Calculated properties

## Ti_Al substitutional defect in the Σ11(113)[1-10] STGB of AuCu3-type Al3Sc, most compressed Al substitutional site, solute coverage 1/1.11 nm⁻²
r²SCAN results
remark: not checked against measurements
solute binding energy relative to a substitutional site in bulk Al3Sc, negative if bound: 0.11 eV

## Ru in place of Al at the Al3Sc(111)/2L graphene coincidence interface, solute replacing Al at its most compressed site, area per solute 0.87 nm², 3:16 surface unit-cell matching, misorientation 30°, graphene ε = 1.8% / 1.8%
r2SCAN+rVV10 results
remark: not checked against measurements; an idealized interface, with no sites tried inside the graphene; a lower, rearranged form isn't counted
solute binding energy relative to a substitutional site in bulk Al3Sc, negative if bound: 0.41 eV

## Ru substituting for Sc at the coincidence interface of Al3Sc(111) with Ru(0001), one solute atom per 0.87 nm², matched at 3:13 surface cells, rotated by 16.1°, Ru strained by 2.7% and 2.7%
RPBE results
remark: not checked against measurements; an idealized interface, with no sites tried inside the Ru
minimum segregation energy over all sites, relative to a substitutional site in bulk Al3Sc (negative if bound): -1.13 eV

## Sc-site Co at the commensurate Al3Sc(111)/TaN(0001) heterointerface, with TaN in the WC structure type and Ta-terminated, one solute per 0.87 nm² of interface, lattice-matched at 1:4 surface cells with a 0° twist, mismatch strain of -1.6% and -1.6% taken up by TaN
GGA-PBEsol results
remark: not checked against measurements; an idealized interface, with no sites tried inside the TaN
minimum segregation energy over all sites, relative to a substitutional site in bulk Al3Sc (negative if bound): -0.53 eV

## Ti replacing Al at the coincidence heterointerface of Al3Sc(111) and the N-terminated (111) face of TiN, one solute per 0.87 nm² of interface, lattice-matched at 1:4 surface cells with a 0° twist, mismatch strain of -3.4% and -3.4% taken up by TiN
RPBE results
remark: not checked against measurements; an idealized interface, with no sites tried inside the TiN
minimum segregation energy over all sites, relative to a substitutional site in bulk Al3Sc (negative if bound): -1.56 eV

## Mn substituting for Al at the coincidence interface of Al3Sc(111) with Si-terminated 3C-SiC(111), substituting on the most compressed Al site, one solute atom per 1.16 nm², matched at 4:13 surface cells, rotated by 13.9°, SiC strained by 4.1% and 4.1%
r²SCAN results
remark: not checked against measurements; an idealized interface, with no sites tried inside the SiC
solute binding energy relative to a substitutional site in bulk Al3Sc, negative if bound: 0.13 eV

## Ti substituting for Al at the coincidence interface of Al3Sc(111) with Ti(0001), in place of aluminum at 1.2 Å from the interface, solute coverage of one atom per 0.87 nm², 1 surface cells matched to 4, twisted by 0°, titanium under -1.6% and -1.6% strain
r²SCAN results
remark: not checked against measurements; an idealized interface, with no sites tried inside the Ti
solute binding energy relative to a substitutional site in bulk Al3Sc, negative if bound: 0.08 eV